First-principles data

| Crystal | System | Theory | Remark | Result |
|---|---|---|---|---|
| perovskite CaTiO3/CaHfO3 (111) superlattice | 1 and 1 cation planes in turn, stress-free, space group P21/c | r²SCAN+rVV10 | not checked against measurements | mean bond length of Ca 2.452 Å; shortest bond of Ca 2.323 Å; effective coordination number of Ca 7; largest displacement of Ca from its ideal site 0.28 Å; mean bond length of Hf 2.069 Å; shortest bond of Hf 2.067 Å |
| perovskite CaTiO3 with 1 In for Ti and 1 Ta for Ti in 8 formula units | lowest arrangement found, stress-free, space group P1 | r²SCAN+rVV10 | not checked against measurements | mean bond length of Ca 2.451 Å; shortest bond of Ca 2.245 Å; effective coordination number of Ca 7.3; largest displacement of Ca from its ideal site 0.35 Å; mean bond length of Ti 1.954 Å; shortest bond of Ti 1.859 Å |